Calculated properties

ZnNbOCl4 (space group Cm, no. 8) by r2SCAN+rVV10 → V/N 21.6 Å³ per atom